compound & space group & theory & calculated band gap [eV] \\
\hline
Ca2IrInN & P4/mmm & HISS & 0.00 \\